First-principles data

DFT (r2SCAN) predicts that L12 TiPd3 in Pm-3m (+0.8% strain applied along the [001] axis) (remark: doubtful) has a density of states within about 0.2 eV of the Fermi energy of 0.327 states/eV per atom. DFT-LDA gives alpha-Sn in Fd-3m a density of states within about 0.2 eV of the Fermi energy of 0.065 states/eV per atom.